First-principles data

compound	system	theory	remark	result
In-Zn-O in the amorphous phase (In:Zn at. ratio 5:1)	In atom (bonded to 6 O; to 5 O without the defect; 3.02 Å from the defect) at interstitial H (charge -1; as a hydroxyl; nearest metals In at 2.6 Å, In at 3.0 Å, In at 3.0 Å, In at 3.3 Å and In at 3.3 Å)	HSE06 on r2SCAN geometries	such values missed their lab check, which had only other elements; a learned potential made the glass; the structure isn't a minimum in HSE06; it may ionize in a larger cell; metals trap two of the electrons, and in HSE06 such forms are almost never as stable as charge +1; includes a lasting rearrangement of the glass	C_Q(¹¹⁵In) -258 MHz
In-Ga-O in the amorphous phase (In:Ga at. ratio 2:1)	In atom (bonded to 5 O; 3.63 Å from the defect) at interstitial H (charge -1; as H on metal; nearest metals In at 1.8 Å, In at 2.0 Å, Ga at 2.7 Å, In at 3.5 Å and In at 3.6 Å)	HSE06 on r2SCAN geometries	such values missed their lab check, which had only other elements; a learned potential made the glass; usually not the lowest form at this charge; includes a lasting rearrangement of the glass; the sign means little, as η is near 1	C_Q(¹¹⁵In) 281 MHz
amorphous phase of In-Ga-Zn-O with 3:1:1 cation stoichiometry	In atom (bonded to 4 O and 1 H; to 5 O without the defect; 1.79 Å from the defect) at an O vacancy holding one H (charge +1; as H on metal; the missing O was bonded to 2 In and 2 Zn; nearest metals Zn at 1.5 Å, In at 2.2 Å, In at 2.3 Å, Zn at 2.3 Å and Zn at 3.4 Å)	HSE06 on r2SCAN geometries	such values missed their lab check, which had only other elements; a learned potential made the glass	C_Q(¹¹⁵In) -337 MHz
amorphous phase of In-Ga-Zn-O with 3:2:1 cation stoichiometry	In atom (bonded to 5 O; 3.88 Å from the defect) at an O vacancy holding one H (charge -1; as H on metal; the missing O was bonded to 2 In and 2 Ga; nearest metals Ga at 1.6 Å, In at 2.1 Å, Ga at 2.2 Å, In at 2.8 Å and Zn at 3.4 Å)	LAK on r2SCAN geometries	such values missed their lab check, which had only other elements; a learned potential made the glass; it may ionize in a larger cell; metals trap two of the electrons, and in HSE06 such forms are almost never as stable as charge +1	C_Q(¹¹⁵In) 157 MHz
In-Zn-O in the amorphous phase (In:Zn at. ratio 2:1)	In atom (bonded to 5 O; 2.61 Å from the defect) at interstitial H (charge +1; as a hydroxyl; nearest metals In at 2.6 Å, In at 2.7 Å, In at 2.7 Å, Zn at 2.8 Å and In at 2.9 Å)	HSE06 on r2SCAN geometries	such values missed their lab check, which had only other elements; a learned potential made the glass; includes a lasting rearrangement of the glass	C_Q(¹¹⁵In) 156 MHz
In-Ga-O in the amorphous phase (In:Ga at. ratio 1:1)	In atom (with a share of the trapped electrons; neighbours O at 2.09, 2.22, 2.30 and 2.34 Å; nearest metal In at 2.80 Å; 4.23 Å from the defect) at interstitial H (charge -1; as a hydroxyl; nearest metals In at 2.5 Å, In at 2.5 Å, In at 2.6 Å, In at 2.8 Å and Ga at 3.0 Å)	r2SCAN	such values missed their lab check, which had only other elements; a learned potential made the glass; metals trap two of the electrons, and in HSE06 such forms are almost never as stable as charge +1; includes a lasting rearrangement of the glass	C_Q(¹¹⁵In) -231 MHz; quadrupolar asymmetry parameter η_Q 0.61